The (11-20) surface of AgCu6 [R-3] (3.4 Å film) was studied in TM, where its E_vac − E_F equals 4.65 eV.

Within HSE12s, the Zr_Ti defect (3-fold site) in Mo2Ti2S7Te [P3m1] (1/8 substitution) is found to have a total spin moment per cell of 3.308 μB and a highest spin moment of any atom of 0.656 μB.

Within PBEsol+U, Sn-site vanadium in strontium calcium tin oxide SrCaSn2O6 [Pmn21] (1/8 substitution) is found to have a total spin moment per cell of 1 μB and a highest spin moment of any atom of 0.954 μB.

The (010) surface of InAl2AsSb2 [Imm2] (6.5 Å film) was studied in hybrid DFT (HSE06), where its average nearest-neighbour interatomic distance equals 2.565 Å, its film thickness (nucleus to nucleus) equals 4.989 Å and its closest atom–atom distance equals 2.460 Å.

Within hybrid DFT (HSE06), the neutral As_P defect (site 6 of 6) in Al6GaP6As [R3m] (calculated in a cell of 42 atoms) is found to have a calculated max. energy gap near E_F of 2.042 eV and a calculated HOMO-LUMO gap of 2.042 eV.

A slab model of the (10-10) surface of intermetallic WRu5 (~8 Å slab cut parallel to {11-20} of the hexagonal parent structure, with Ir occupying the outermost Ru sites) was studied in hybrid DFT (HSE06), where its density of states within about 0.2 eV of the Fermi energy equals 0.652 states/eV per atom.

The P_O defect in barium lanthanum tantalum oxide Ba2LaTaO6 [R-3] (1/18 substitution) was studied in hybrid DFT (HSE06) (remark: doubtful: the run may have ended in a false, metastable or unconverged electronic or spin state), where its calculated max. energy gap near E_F equals 1.426 eV, its calculated HOMO-LUMO gap equals 0.000 eV, its total spin moment per cell equals 0.500 μB and its highest spin moment of any atom equals 0.264 μB.

The (010) surface of ScNiGe [Pnma] (4.0 Å film) was studied in hybrid DFT (HSE06) (remark: doubtful: this k-mesh is coarse for a metal), where its EA equals 3.88 eV.

The (11-20) facet of intermetallic RuCo2Ag [P3m1] (t_film = 6.6 Å) was studied in hybrid DFT (HSE06), where its calculated band gap equals 0.00 eV.

The (100) surface of Ag2GeS3 [Imm2] (7.6 Å film) was studied in BEEF-vdW, where its ionisation energy equals 5.97 eV.

The neutral P_N defect (next to 3 Al and 1 Ga) in Al6GaN3P4 [R3m] (42-atom cell, μ_i = μ_i(pure element)) was studied in hybrid DFT (HSE06) (remark: doubtful: it includes the strain energy of another functional's geometry), where its energy of formation equals -0.53 eV.

The neutral W_Se defect (site 3 of 7) in Re2W2SSe7 [P1] (24-atom cell, μ_i = μ_i(pure element)) was studied in r2SCAN+rVV10, where its energy of formation equals 4.90 eV.

the indium aluminum antimonide InAl9Sb10 [P1] was studied in DFT (r2SCAN), where its length of lattice vector a equals 4.397 Å, its b-axis lattice constant equals 7.617 Å and its unit cell dimension c equals 18.08 Å.

The Pt_Ge defect in L12 Fe3Ge (1/8 substitution) was studied in DFT (r2SCAN), where its density of states within about 0.4 eV of the Fermi energy equals 0.540 states/eV per atom, its spin polarisation of the electronic states near the Fermi level equals -19.42 %, its total spin moment per cell equals 61.4 μB and its highest spin moment of any atom equals 2.735 μB.

Within DFT (r2SCAN), the Ge_P defect in ZrAgPO5 [C2/c] (1/4 substitution) is found to have a substitutional energy of 3.93 eV.

The neutral V_As defect in Ga4P3As [Cmc21] (calculated in a cell of 32 atoms) was studied in DD-PBE0 (remark: doubtful), where its total spin moment per cell equals 0.500 μB and its highest spin moment of any atom equals 0.066 μB.

Within PET-OMat-S (machine-learned potential), intermetallic PdCu4 [C2/m] (remark: without LO-TO splitting) is found to have a maximum zone-center phonon frequency (no LO-TO splitting) of 218 cm⁻¹.

Within DFT (PBEsol), Mg substituting for Ni (site 2 of 2) in BaNi4O8 [R-3m] (1 in 8) is found to have a density of states within about 0.4 eV of the Fermi energy of 0.452 states/eV per atom, a spin polarisation of the electronic states near the Fermi level of 30.39 %, a total spin moment per cell of 1.956 μB and a highest spin moment of any atom of 0.686 μB.

Mn substituting for Cu in Rh2CuAl [Fm-3m] (1 in 8) was studied in DFT (r2SCAN), where its density of states within about 0.4 eV of the Fermi energy equals 0.797 states/eV per atom, its spin polarisation of the electronic states near the Fermi level equals 2.59 %, its total spin moment per cell equals 5.119 μB and its highest spin moment of any atom equals 3.814 μB.

The neutral V_Rh defect in a sheet of RhTeCl (calculated in a cell of 36 atoms) was studied in DFT (r2SCAN), where its thickness between the outermost atoms equals 2.936 Å, its mean outward relaxation of the nearest neighbours around the defect equals -0.002 Å and its maximum atomic displacement in the host lattice equals 0.534 Å.

A neutral Se vacancy in Li2RaGeSe4 [I-42m] (32-atom cell) was studied in hybrid DFT (HSE06), where its calculated max. energy gap near E_F equals 1.986 eV and its calculated HOMO-LUMO gap equals 1.986 eV.

Within r2SCAN+SOC, the (101) facet of barium scandium arsenide BaScAs [P4/nmm] (t_film = 7.9 Å) is found to have an E_vac − E_F of 2.31 eV.

Within hybrid DFT (HSE06), a slab model of the (010) surface of intermetallic Au4CuGa (~11 Å thick ({001} of the parent tetragonal lattice)) is found to have a density of states within about 0.2 eV of the Fermi energy of 0.282 states/eV per atom.

Within rev-vdW-DF2, Y3Ir2AgIn3 [P31m] is found to have a density of states within about 0.4 eV of the Fermi energy of 0.613 states/eV per atom.

Within hybrid DFT (HSE06), the Bi_Se defect (next to 5 Ag and 1 Te) in Ag4TeSe5 [I4/m] (1/15 substitution) (remark: doubtful: it includes the strain energy of another functional's geometry) is found to have a substitutional energy of 0.01 eV.

Within SevenNet-0 (machine-learned potential), intermetallic Sc5In4Ga [P4/mmm] is found to have a ΔH_f of -0.52 eV/atom.

Within DFT (PBEsol), the (001) facet of cobalt chromium selenide CoCr2Se4 [C2/m] (t_film = 5.4 Å) is found to have an E_vac − E_F of 5.06 eV.

Within DFT (r2SCAN), the neutral V_Ag defect in strontium yttrium silver selenide SrYAgSe3 [C2/m] (36-atom cell, μ_i = μ_i(pure element)) is found to have an energy of formation of 0.63 eV.

The P_O defect (4-fold site) in M-fergusonite NbLuO4 (3.12% P-doped) was studied in hybrid DFT (HSE06), where its length of lattice vector a equals 7.021 Å, its b-axis lattice constant equals 11.01 Å, its unit cell dimension c equals 5.058 Å, its avg. dopant–NN distance equals 2.331 Å and its change in cell volume per atom equals 3.193 %.

The neutral Ga_Sb defect in titanium niobium gallium antimonide Ti7Nb3Ga3Sb3 [P-62m] (32-atom cell, μ_i = μ_i(pure element)) was studied in MS0 (remark: doubtful: it includes the strain energy of another functional's geometry), where its energy of formation equals 0.14 eV.

The neutral P_As defect in NiZr2AsP [P63/mmc] (30-atom cell, μ_i = μ_i(pure element)) was studied in DFT (r2SCAN), where its energy of formation equals -0.58 eV.

intermetallic CoNi3 [Imm2] was studied in DFT (PBEsol), where its ΔH_f equals 0.02 eV/atom.